DFT results

| compound | space group | system | theory | result |
|---|---|---|---|---|
| brownmillerite-type In2Sr2O5 | - | - | DFT-r2SCAN | theoretical widest gap near the Fermi level 1.467 eV; theoretical gap between filled and empty levels 1.467 eV |
| HfTi2N3 | P4/nmm | - | DFT-r2SCAN | lattice constant a 3.078 Å; lattice constant c 13.06 Å |
| NbNi14Zn | P4/mmm | - | DFT-r2SCAN | lattice constant a 4.999 Å; lattice constant c 7.071 Å |
| La8Ge3AsTe4 | R-3m | neutral Te vacancy (site 1 of 2), 32-atom cell, from the pure elements | PET-OMat-S (machine-learned potential) | defect formation energy 3.87 eV |